{"compound": "methylated amorphous SiO₂ with 2.8 Si-CH₃/nm² and 1.4 OH/nm² (model of SiOCH)", "system": "(2,4-dimethylpentadienyl)(ethylcyclopentadienyl)ruthenium adsorbed on a full inhibitor layer of (dimethylamino)trimethylsilane (bound by SiMe3(NMe2) + H* → SiC3H9* + C2H7N; 0.7 per nm²), in-plane cell area 1.45 nm²", "method": "transition-state theory on r2SCAN+rVV10", "remark": "not checked against measurements; one patch of a glass that a learned potential made; the slab may have a lower form; with estimated vibrations", "lg(k_des/s⁻¹), molecular desorption, T = 150 °C": 11.9}